First-principles data

We ran r2SCAN on HSE06 geometries on the Al_In defect in bixbyite In₂O₃ (charge +1, spin 1/2, on the In site with 6 O at a mean 2.19 Å, about C2 symmetry, nucleus: In with 6 O at 2.12 to 2.24 Å, 5.1 Å from the atom with the most spin, mean of 2 alike) and found that its e²Qq/h of ¹¹⁵In is -128 MHz and its integrated spin magnetization in the atom's Voronoi volume is 0.000 electrons.